an O vacancy with Mg in place of Hf beside it near the interface of monoclinic HfO2(001) on amorphous SiO2 (0.2 Å into the monoclinic HfO2 from interface 1) was studied in DFT (r2SCAN) (remark: one site in one model; a metastable level in HSE06; a nearby site is lower; a lower state of another sort isn't counted; the same calculation in HSE06 missed its lab check), where its transition level above valence band of monoclinic HfO2 (+1/0) equals 0.15 eV and its transition level above valence band of monoclinic HfO2 (0/-1) equals 3.29 eV.